Computed values

| Compound | Space group | Functional | Result |
|---|---|---|---|
| LiPdAl2 | Fm-3m | DFT-PBE | net moment 0.00 μB/atom |
| CuAsSe2 | Cm, No. 8 | r2SCAN+rVV10 | net moment 0.00 μB/atom |
| Ni4KSe3 | P4/mmm, No. 123 | r2SCAN+rVV10 | volume 17.3 Å³/atom |
| Cu7CoLi4Si4 | P-43m, No. 215 | DFT (r2SCAN) | energy of formation -0.21 eV/atom |